DFT results

Task: estimate the r²SCAN+rVV10 result for NbS4I (C2/c, no. 15).
Answer: g(EF) 0.071 per eV per atom

Task: estimate the r2SCAN result for ordered La2ZnGa0.5Al0.5 (R-3m, no. 166).
Answer: g(EF) 0.90 per eV per atom

Task: estimate the r²SCAN+U result for Mn2FrP6O18 (C2/m, no. 12).
Answer: g(EF) 0.099 per eV per atom

Q: What does r²SCAN+rVV10 give for KCeVS4 (P21/m)?
A: The g(EF) is 0.32 per eV per atom.